crystal; system; theory; remark; transition level above valence band of monoclinic HfO2 (+2/0) [eV]; transition level below conduction band of monoclinic HfO2 (+2/0) [eV]; transition level above valence band of amorphous SiO2 (+2/0) [eV]; transition level below conduction band of amorphous SiO2 (+2/0) [eV]
interstitial O near the interface of monoclinic HfO2(001) on amorphous SiO2; 5.1 Å into the monoclinic HfO2 from interface 2, bonded to 3 Hf + 1 O at charge +2, bonded to 3 Hf at charge -2; HSE06; "one site in one model; the defect moves or rebonds away from this site; not converged with the cell's size; this method missed its lab check"; 1.05; 4.63; 1.61; 5.86